First-principles data

PtCuAl4 [R-3m, no. 166], neutral C interstitial defect, 24-atom cell; LDA; density of states within about 0.4 eV of the Fermi energy: 0.310 states/eV per atom
Sn3Si5 [P1], Al substituting for Si (site 4 of 5), 1 in 20; PBEsol; density of states within about 0.4 eV of the Fermi energy: 0.147 states/eV per atom
NbWMoSi6 [I4mm]; PBE; density of states within about 0.4 eV of the Fermi energy: 0.228 states/eV per atom
TiBiRu2O6 [R3, no. 146]; r2SCAN; density of states within about 0.4 eV of the Fermi energy: 0.411 states/eV per atom; spin polarisation near the Fermi level: -64.31 %; largest single-site spin moment (m_max): 0.533 μB
Ge3C [P3m1, no. 156], Sb-for-Ge substitution (next to 4 Ge), 1 in 27; LDA; density of states within about 0.4 eV of the Fermi energy: 0.240 states/eV per atom
PdNiGe2 [Pmn21, no. 31]; PBE; density of states within about 0.4 eV of the Fermi energy: 0.334 states/eV per atom
NaLiAu2Ge2 [Imm2, no. 44], neutral Li-on-Na antisite defect, 24-atom cell; PBEsol; density of states within about 0.4 eV of the Fermi energy: 0.266 states/eV per atom
Ge3Si2C [P3m1, no. 156], Sb-for-Si substitution (site 1 of 2), 1 in 8; GFN1-xTB (tight binding); density of states within about 0.4 eV of the Fermi energy: 0.192 states/eV per atom